- Al(N(CH3)2)3 adsorbed on Al/Cu-terminated η2-CuAl(001) (axes b < c < a): rev-vdW-DF2 zero-point energy change on adsorption 0.04 eV, net Bader charge on the adsorbate -0.39 e, work function change on adsorption (one adsorbate per 1.48 nm²) -0.50 eV, highest harmonic wavenumber of the adsorbate 3020 cm-1
- CoI2 adsorbed on Co/Si-terminated CoSi2(110): rev-vdW-DF2 zero-point energy change on adsorption 0.02 eV, net Bader charge on the adsorbate -0.45 e, work function change on adsorption (one adsorbate per 1.21 nm²) -0.07 eV, highest harmonic wavenumber of the adsorbate 201 cm-1
- CH3Br(ads) on W(110): rev-vdW-DF2 zero-point energy change on adsorption 0 eV, net Bader charge on the adsorbate -0.10 e, work function change on adsorption (one adsorbate per 1.14 nm²) -0.77 eV, highest harmonic wavenumber of the adsorbate 3117 cm-1
- cyclo[CH2CH2CH2CH2CH2] on the Si/Ti-terminated C54 TiSi2(131) surface (a < b < c setting): rev-vdW-DF2 zero-point energy change on adsorption 0 eV, net Bader charge on the adsorbate -0.06 e, work function change on adsorption (one adsorbate per 1.11 nm²) -0.62 eV, highest harmonic wavenumber of the adsorbate 3005 cm-1
- chd adsorbed on Si/Ti-terminated Ti5Si3(0001), chd: 1,3-cyclohexadiene: rev-vdW-DF2 (remark: the program warned about an electronic state) zero-point energy change on adsorption 0.01 eV, net Bader charge on the adsorbate -1.06 e, work function change on adsorption (one adsorbate per 1.44 nm²) -0.56 eV, highest harmonic wavenumber of the adsorbate 3104 cm-1
- Ni(tmeda)Cl2 adsorbed on Al-terminated NiAl(100), tmeda: tetramethylethylenediamine: rev-vdW-DF2 (remark: some starts fell apart, so it may be short-lived) zero-point energy change on adsorption -0.03 eV, net Bader charge on the adsorbate -2.38 e, work function change on adsorption (one adsorbate per 1.49 nm²) -1.02 eV, highest harmonic wavenumber of the adsorbate 3071 cm-1
- [CH3][N]1[SiH]2[N]([CH3])[C]12[CH3] adsorbed on Ni(111): rev-vdW-DF2 (remark: some starts fell apart, so it may be short-lived) zero-point energy change on adsorption 0.02 eV, net Bader charge on the adsorbate 0.58 e, work function change on adsorption (one adsorbate per 0.85 nm²) -2.31 eV, highest harmonic wavenumber of the adsorbate 3050 cm-1
- HfCpCl3 adsorbed on Hf/N-terminated HfN(100): rev-vdW-DF2 zero-point energy change on adsorption 0.01 eV, net Bader charge on the adsorbate -0.96 e, work function change on adsorption (one adsorbate per 1.03 nm²) 0.45 eV, highest harmonic wavenumber of the adsorbate 3157 cm-1
- Ru(acac)2(CO)2 adsorbed on Ru/Si-terminated CsCl-type RuSi(110), acac: acetylacetonate: rev-vdW-DF2 zero-point energy change on adsorption -0.02 eV, net Bader charge on the adsorbate -1.15 e
- C6H6–MoSi2(110) adsorption system (tetragonal substrate, molybdenum/silicon surface termination): rev-vdW-DF2 zero-point energy change on adsorption 0.01 eV, net Bader charge on the adsorbate -0.05 e, work function change on adsorption (one adsorbate per 1.25 nm²) -0.39 eV, highest harmonic wavenumber of the adsorbate 3096 cm-1
- H2 adsorbed on Al-terminated D023-ZrAl3(110): rev-vdW-DF2 zero-point energy change on adsorption 0.03 eV, net Bader charge on the adsorbate -0.02 e, work function change on adsorption (one adsorbate per 1.47 nm²) -0.01 eV, highest harmonic wavenumber of the adsorbate 4258 cm-1
- SiF2 adsorbed on Si-terminated ZrSi2(021) (axes c < a < b): rev-vdW-DF2 zero-point energy change on adsorption 0.06 eV, net Bader charge on the adsorbate -0.16 e, work function change on adsorption (one adsorbate per 0.92 nm²) 0.31 eV, highest harmonic wavenumber of the adsorbate 830 cm-1
- BF3(ads) on Ir(100): rev-vdW-DF2 zero-point energy change on adsorption 0.01 eV, net Bader charge on the adsorbate -0.05 e, work function change on adsorption (one adsorbate per 1.19 nm²) -0.03 eV, highest harmonic wavenumber of the adsorbate 1391 cm-1
- CH3CHCHN(CH3)CH3 adsorbed on Al/Cu-terminated θ-CuAl2(101): rev-vdW-DF2 zero-point energy change on adsorption 0.05 eV, net Bader charge on the adsorbate -0.10 e, work function change on adsorption (one adsorbate per 1.41 nm²) -0.91 eV, highest harmonic wavenumber of the adsorbate 3077 cm-1
- AlCl2F on Al-terminated Ni2Al3(10-11): rev-vdW-DF2 zero-point energy change on adsorption 0.01 eV, net Bader charge on the adsorbate -1.39 e, work function change on adsorption (one adsorbate per 1.21 nm²) 0.81 eV, highest harmonic wavenumber of the adsorbate 527 cm-1